Computed values

## La2RhN3 [Immm], (101) surface, ending in La over N
r2SCAN results
γ_surf: 1.37 J/m²